{"formula": "hcp Sc", "sg": "P63/mmc", "xc": "GGA-PBE", "D(E) averaged from about 0.2 eV below to about 0.2 eV above EF [states/eV per atom]": 2.009, "⟨vF⟩ [10⁵ m/s]": 2.279, "orientationally averaged unscreened plasma frequency [eV]": 3.771, "intraband plasma frequency ωp (E ∥ ab) [eV]": 3.089, "Drude plasma energy ħω_p along the c axis [eV]": 4.854, "orientationally averaged ρλ figure of merit [10⁻¹⁶ Ω m²]": 9.052}
{"formula": "niobium (Nb)", "case": "pressurized to 3 GPa", "xc": "r²SCAN", "D(E) averaged from about 0.2 eV below to about 0.2 eV above EF [states/eV per atom]": 1.433, "⟨vF⟩ [10⁵ m/s]": 5.932}
{"formula": "silver subfluoride (Ag2F)", "sg": "P-3m1", "case": "+1% uniaxial strain parallel to [1-100]", "xc": "r²SCAN", "D(E) averaged from about 0.2 eV below to about 0.2 eV above EF [states/eV per atom]": 0.113, "orientationally averaged unscreened plasma frequency [eV]": 4.772, "orientationally averaged ρλ figure of merit [10⁻¹⁶ Ω m²]": 23.48, "energy relative to the unstrained structure [meV/atom]": 0.246, "stress along the uniaxial loading direction (positive for tension) [GPa]": 0.560}
{"formula": "Mo3Ag", "sg": "Pm-3m", "xc": "r²SCAN", "D(E) averaged from about 0.2 eV below to about 0.2 eV above EF [states/eV per atom]": 0.553, "⟨vF⟩ [10⁵ m/s]": 6.810, "VRH shear modulus G [GPa]": 91.02, "isotropic Young's modulus in the Voigt–Reuss–Hill (VRH) scheme [GPa]": 241.8, "c11 [GPa]": 287.3, "c12 [GPa]": 208.5}